Calculated properties

amorphous In-Ga oxide (In:Ga = 2:1), O atom (bonded to 2 In and 1 Ga; 3.20 Å from the defect) at interstitial H (charge +1; as a hydroxyl; nearest metals In at 2.5 Å, In at 2.6 Å, In at 2.8 Å, Ga at 2.9 Å and In at 3.0 Å) by LAK on r2SCAN geometries (remark: such values missed their lab check; a learned potential made the glass; includes a lasting rearrangement of the glass) → ¹⁷O C_Q 3.21 MHz
Si vacancy with added 3 H near the interface of HfO2/SiO2 on Si0.75Ge0.25(001) strained to Si, 3.1 Å into the Si0.75Ge0.25 from interface 1, the upper (001) face of Si0.75Ge0.25 against SiO2 by r2SCAN (remark: one site in one model; the defect moves or rebonds away from this site; not checked against measurements) → passivation reaction energy relative to H2 molecules, with the Fermi level at Si0.75Ge0.25 midgap (negative if exothermic) -2.08 eV
initially bare Mo(110), then modified (added Br: 7.2 per nm²), recoil ejection of MoBr from the surface, kick along the outward normal to the group MoBr as a whole with ligands that it shared with its neighbours, which has 10 Mo-Mo, 1 Mo-Br and 2 Br-Mo bonds to the surface and whose Mo lies 2.07 Å below the highest atom, 0.84 nm² cell at 0 K by PBEsol on r2SCAN geometries (remark: the same calculation in r2SCAN missed its lab check on differences between elements' cohesive energies) → E_removal (neutral MoBr to infinite separation, unrelaxed) 9.85 eV
interstitial O near the interface of amorphous ZrO2 on amorphous Al2O3, 4.9 Å into the amorphous Al2O3 from interface 1, bonded to 2 Al + 1 O at charge +2, bonded to 4 Al at charge -2, Fermi level at the VBM of amorphous ZrO2, against O2 molecules by r2SCAN (remark: one site in one model; includes a wider rearrangement of the stack; not checked against measurements) → formation energy, charge state -2 3.28 eV
rock-salt CaO supercell with 2 of its 16 Ca atoms replaced by Ba, one quasi-random cell, stress-free by HSE06 on r2SCAN+rVV10 geometries (remark: not checked against measurements) → mixing enthalpy at 0 K relative to 0.875 rock-salt CaO + 0.125 rock-salt BaO 114.9 meV per formula unit
F-terminated bixbyite In2O3(111) (3.4 F nm⁻²), reaction In* + 3 F* + 3 Htfac(g) → In vacancy + In(tfac)3(g) + 3 HF(g) (tfac = trifluoroacetylacetonate) at a top In atom (originally bonded to 3 O and 3 F), 1.78 nm² cell by r2SCAN+rVV10 (remark: this method missed its lab check on which materials etch) → overall reaction energy, normalised to the number of atoms removed 4.81 eV
InAs, magnesium at an interstitial site, charge +2, no free-carrier scattering by HSE06 (partly with r2SCAN force constants) + T-matrix and Boltzmann transport (remark: the same calculation in r2SCAN missed its lab check on dopants that give free carriers; the defect's scattering is probably a little low) → phonon thermal conductivity at 300 K and a defect density of 1 × 10¹⁷ cm⁻³ 27.2 W/m-K, lattice thermal conductivity (LTC) with 1 × 10^18 defects/cm^3 at T = 300 K 27.1 W/m-K, kL (300 K, defect conc. 1e19 cm⁻³) 25.6 W/m-K, κph (T = 300 K, N_def = 1 × 10²⁰ cm⁻³) 18.9 W/m-K, phonon heat conductivity for 1 × 10²¹ defects per cubic centimeter at 300 K 9.73 W/m-K
W at the Σ9 (221)[1-10] symmetric tilt grain boundary in fcc Ir, substituting for Ir, 1.13 solute atoms per nm² by r2SCAN → minimum W–Ir separation 2.64 Å, net atomic charge of the W solute from Bader analysis 1.40 e, expansion normal to the boundary relative to the clean boundary 0.00 Å
Ge, substitutional ruthenium impurity, at the measured lattice, charge -1, spin 1/2, about C3v symmetry, nucleus: Ru with 4 Ge at 2.34 to 2.37 Å, part of the defect and with the most spin by r2SCAN on HSE06 geometries (remark: transition-metal guests' couplings missed their lab check; sensitive to the k-mesh; rough, as it's sensitive to the k-mesh; the orbital term is left out, and may be large) → ¹⁰¹Ru Fermi-contact hyperfine parameter 16.1 MHz, axial HFC constant b for Ru-101 (A_parallel = a + 2b) -20.5 MHz
unsupported (10-11) film of hexagonal (P-3m1) La2O3, 6 cation layers thick, indexed on a 3.9 × 3.9 × 6.1 Å cell, 2×1 cell, with 5 H2O taken up on each face per 55 Å² cell by r2SCAN+rVV10 (remark: not checked against measurements) → eff. coordination no., cation layer 1 from the surface, avg. of both faces 6.7, eff. coordination no., cation layer 2 from the surface, avg. of both faces 6.2, eff. coordination no., cation layer 3 from the surface, avg. of both faces 5.8
C [Fd-3m], Ge on C's site next to a vacancy of C, charge 0, spin 1, about D3d symmetry, nucleus: C with 4 C at 1.53 to 1.55 Å, 2.44 Å from the atom with the most spin, mean of 12 alike by HSE06 → isotropic HFCC for ¹³C 4.70 MHz, b(¹³C) (where A∥ = a + 2b) 1.29 MHz, N↑ − N↓ in the atom's Voronoi cell 0.017 electrons, s-orbital spin population in the atom's PAW sphere 0.002 electrons, p-orbital spin population in the atom's PAW sphere 0.012 electrons
Ru(0001) with one fcc-bound H atom per top-layer Ru atom, C atom (in a molecule with no bond to the surface; bonded to 2 C and S) of intact adsorbed PhSH, coverage 0.99 per nm² by RPBE ΔSCF on r2SCAN+rVV10 geometries (remark: not checked against measurements; a charge-transfer final state, so the main line may lie higher) → core-level C 1s binding-energy shift (relative to C bonded to 2 C and S in gaseous PhSH, after adding the adsorbate-free surface's work function) -1.16 eV
Nb [Im-3m], vacancy-assisted osmium migration, on Nb's site, paired with a vacancy of Nb by RPBE on r2SCAN geometries (remark: not checked against measurements) → migration barrier in all three dimensions 1.92 eV, E_saddle,max (solute hops) − E_min (solute–vacancy pair) 1.92 eV, solute–vacancy binding energy (positive = attractive) 0.22 eV
gaseous InMe2(OH2), name: aquadimethylindium by binary-encounter-Bethe (BEB) theory on G0W0 levels//ωB97X-D3(BJ) (remark: not checked against measurements) → total ionisation cross section σ_ion for 8 eV electrons 0.332 Å², total ionisation cross section σ_ion for 10 eV electrons 0.943 Å², total ionisation cross section σ_ion for 12 eV electrons 1.66 Å², total ionisation cross section σ_ion for 15 eV electrons 3.20 Å², total ionisation cross section σ_ion for 20 eV electrons 6.12 Å², total ionisation cross section σ_ion for 30 eV electrons 10.3 Å²
non-crystalline As2Se3, reaction As-As + H2 → As-H + H-As of one molecule with one As-As bond, at one 2.51 Å bond picked for a low transition state and as typical, with the attacked As bonded to 1 Se and 2 As, and the leaving As to 2 Se and 1 As at angles of 89° and 107° to the bond by rev-vdW-DF2 on r2SCAN+rVV10 geometries (remark: the same calculation in r2SCAN+rVV10 missed its lab check on reaction energies; a learned potential made the glass) → reaction energy ΔE referenced to the isolated molecule and the bare glass, negative if favorable 0.60 eV
rock-salt CaO supercell with 8 of its 16 Ca atoms replaced by Sr, one quasi-random cell, stress-free, space group P1, pseudocubic axes a ≤ b ≤ c, single domain at 0 K and fixed strain by r2SCAN+rVV10 with PBEsol's Born charges and ε∞ (remark: not checked against measurements) → effective dielectric constant along the a axis over a ±1 MV/cm field range 19.2, field-induced polarization along a at 1 MV/cm (stiffer sense) 1.61 μC/cm², ESD at 1 MV/cm along a (stiffer bias polarity) 0.81 J/cm³, a-axis polarisation induced by a field of 1 MV/cm in the more polarisable sense 1.62 μC/cm², stored energy density at 1 MV/cm along a (softer field polarity) 0.81 J/cm³
wurtzite GaN [P63mc], Ge on Ga's site next to a vacancy of Ga, net spin 1 μB at charge -1 and 0 μB at charge -2 by r2SCAN (remark: such values missed their lab check) → spectral width of the emission at T = 0 K (h⁺ capture, initial q = -2) 0.30 eV
amorphous InGaZnO4 (a-InGaZnO4), O atom (bonded to 2 In and 2 Zn; 3.44 Å from the defect) at interstitial H (charge +1; as a hydroxyl; nearest metals Zn at 2.6 Å, In at 2.6 Å, Ga at 2.6 Å, In at 2.7 Å and Zn at 2.8 Å) by LAK on r2SCAN geometries (remark: such values missed their lab check; a learned potential made the glass; includes a lasting rearrangement of the glass; the sign means little, as η is near 1) → ¹⁷O C_Q -3.23 MHz
free-standing (111) slab of monoclinic (P21/c) Hf0.5Zr0.5O2 with 6 cation layers, Hf and Zr in alternate planes, bare, doped with 2 N for O and 1 O vacancy per 49 Å² cell, dopants in the outermost cation layer by LDA on r2SCAN+rVV10 geometries (remark: not checked against measurements) → N dopant formation energy with NH3 as the source and H2O as the sink 2.601 eV per N, change in the vacuum level difference across the slab relative to the undoped slab (surface closer to the dopants minus surface farther away) -0.71 eV
BP [F-43m], interstitial He at the coherent twin boundary on (111), a rotation twin, charge 0, relative to its lowest site in the bulk by PBEsol on rescaled r2SCAN geometries (VASP) (remark: not checked against measurements) → E_seg (0.0 Å from the fault midplane, coordinated by 3 B + 3 P) -0.522 eV
gaseous BCl(NMe2), name: chloro(dimethylamido)boron by binary-encounter-Bethe (BEB) theory on G0W0 levels//ωB97X-D3(BJ) (remark: not checked against measurements) → peak position of the electron-impact ionization cross section 72 eV
theta-Al2O3, hydrogen at an interstitial site neighboring a fluorine atom occupying an oxygen lattice site, charge -1, spin 1/2, on the O site with 3 Al at a mean 1.83 Å, about C1 symmetry, nucleus: F with 3 Al at 1.88 to 2.02 Å and 1 H at 2.05 Å, part of the defect, 1.93 Å from the atom with the most spin by r2SCAN on HSE06 geometries (remark: this charge is never the stable one) → N↑ − N↓ in the atom's Voronoi cell 0.063 electrons
Ni(111) with a terrace Br density of 4.8 per nm², etch step *NiBr + *Br → NiBr2(g) (the Ni is an adatom, and takes Br from the terrace), 0.83 nm² cell by transition-state theory on r2SCAN+rVV10 (remark: not checked against measurements; another form of the site takes a further ligand with no barrier; the products lie above the transition state) → log10 of the first-order rate constant k (s⁻¹) for crossing the barrier at 25 °C 11.2, log10 of the first-order rate constant k (s⁻¹) for crossing the barrier at 250 °C 11.9, log10 of the first-order rate constant k (s⁻¹) for crossing the barrier at 600 °C 12.3
Ni3Si [Pm-3m], Br trapped at a vacancy of Si, Br next to 12 Ni, including the vacancy's formation, Br taken from HBr with release of H2, removed Si referred to the pure element by r2SCAN+rVV10 on rescaled r2SCAN geometries (remark: not checked against measurements) → dissolution energy neglecting zero-point vibrations 5.24 eV, impurity solution energy after r2SCAN zero-point correction 5.24 eV
AlN, zirconium atom occupying an aluminum lattice site neighboring an yttrium atom occupying an aluminum lattice site, charge 0, spin 1/2, about Cs symmetry, nucleus: Al with 4 N at 1.84 to 1.90 Å, 5.59 Å from the atom with the most spin, mean of 2 alike by PBEsol on HSE06 geometries → ²⁷Al quadrupolar coupling constant 3.30 MHz, N↑ − N↓ in the atom's Voronoi cell 0.001 electrons
W2C [P-31m], diffusion of interstitial iron by RPBE on r2SCAN geometries (remark: not checked against measurements) → migration energy in the (001) plane 1.63 eV, migration barrier in all three dimensions 1.63 eV, dissolution energy of Fe at the rate-limiting saddle point (reference: bulk iron) 4.80 eV
the aqueous reaction SiHF(SiH3)2 + NH2OH → SiHF(ONH2)(SiH3) + SiH4, undissociated molecules at 1 mol/L in pure water, no explicit solvent by PBE0-D3(BJ)/SMD//B3LYP-D4 (remark: checked against only a few measurements) → reaction Gibbs energy ΔrG at 25 °C -78.8 kJ/mol
Si dangling bond (Ge, O, Si back bonds) near the interface in HfO2/SiO2/Si0.5Ge0.5(001) strained to match Si, 0.4 Å into the Si0.5Ge0.5 from interface 4, the lower (001) face of Si0.5Ge0.5 against SiO2, total charge 0, reaction: Si-H + H2O → Si-OH + H2 by r2SCAN+rVV10 (remark: one path at one site in one model; not checked against measurements) → forward activation energy 2.41 eV
protolytic elimination of HCl from BCl3 + CH3C(O)OH to form BCl2OC(CH3)(O) in the gas phase by ωB97X-D3(BJ) → entropy change from separated reactants to the transition state on the singlet potential energy surface at 298 K and 1 bar -169.0 J/(mol K), ZPVE term in the enthalpy barrier for the singlet channel with respect to infinitely separated reactants -6.9 kJ/mol
amorphous In-Ga-Zn-O (In:Ga:Zn = 2:1:3), O atom (bonded to 1 In and 2 Zn; 3.90 Å from the defect) at interstitial H (charge +1; as a hydroxyl; nearest metals In at 2.5 Å, In at 2.6 Å, Ga at 2.6 Å, Zn at 2.7 Å and In at 2.7 Å) by r2SCAN (remark: such values missed their lab check; a learned potential made the glass) → ¹⁷O C_Q -3.40 MHz, quadrupolar asymmetry 0.76
gaseous ZnMe(OSiMe3), name: methyl(trimethylsiloxo)zinc by binary-encounter-Bethe (BEB) theory on G0W0 levels//ωB97X-D3(BJ) (remark: this method missed its lab check) → maximum total ionisation cross section by electron impact 20.6 Å²
pristine Ti(0001), O atom (in C4MoO4; bonded to C) of reacted Mo(CO)6 (split into C4MoO4 (on Ti), C (on Ti), O (on Ti) and CO (on Ti)), coverage 0.84 per nm² by r2SCAN ΔSCF on r2SCAN+rVV10 geometries (remark: not checked against measurements; other products may be lower; a charge-transfer final state, so the main line may lie higher) → core-level shift (CLS) of O 1s, after addition of the surface's pre-adsorption work function, with respect to O bound to C in the free hexacarbonylmolybdenum(0) molecule -3.22 eV, final-state (screening) part of the O 1s shift (relative to O bonded to C in gaseous hexacarbonylmolybdenum, after adding the adsorbate-free surface's work function) -2.43 eV